First-principles data

PET-OMat-S (machine-learned potential) run on ordered Sn0.25Si0.25Ge0.5 (P3m1) finished: volume = 26 Å³/atom
PBEsol run on hexagonal cadmium telluride, at 0.5 GPa finished: change in volume = -1.169 %
PBEsol run on MnCr2O4 (manganese chromite) (C2/m) (remark: doubtful) finished: mean electron mass = 1.42 m_e
PBEsol run on YScNi2Ga10 (Pmmm) finished: density of states within about 0.4 eV of the Fermi level = 0.359 states/eV per atom
B3LYP run on A15 V3As (Pm-3n), +1.5% biaxial strain in the (110) plane finished: theoretical band gap = 0.0 eV; vs lab value: unstrained V3As (A15, Pm-3n): band gap = 0 eV (a metal, no gap)
r2SCAN run on CsCu2Br3 (Cmcm) finished: hole mass (harmonic mean over directions) = 2.057 m_e
WC run on AsTaO4 (Cmmm), started as P-1 (remark: doubtful: it includes the strain energy of another functional's geometry) finished: energy relative to the Cmmm structure = -0.01 meV/atom
PBE+D3(BJ) run on ordered Mo0.75W0.25S2 (Pmm2), +1.6% biaxial strain in the (010) plane finished: hole mass (harmonic mean over directions) = 0.644 m_e, energy relative to the unstrained cell = 7.355 meV/atom, mean in-plane stress, positive in tension = 4.345 GPa